First-principles data

crystal	method	remark	thermochemical threshold at 0 K [eV]
dissociative ionization of gaseous GaBr by electron impact to give Ga + Br⁺ + 2 e⁻	B2GP-PLYP-D3(BJ)//ωB97X-D3(BJ)	not checked against measurements	15.86
dissociative attachment of a free electron to TaH3 (gas phase, products TaH2⁻ and H)	B2GP-PLYP-D3(BJ)//ωB97X-D3(BJ)	not checked against measurements; a ground state's spin is unsure; spin-contaminated	2.34
the gas-phase dissociative ionization e⁻ + WF2 → WF + F⁺ + 2 e⁻	CCSD(T)//ωB97X-D3(BJ)	not checked against measurements; a ground state's spin is unsure	23.72
electron-impact fragmentation of AlBrI gas into the cation AlI⁺ and the atomic anion Br⁻	B2GP-PLYP-D3(BJ)//ωB97X-D3(BJ)	not checked against measurements	7.81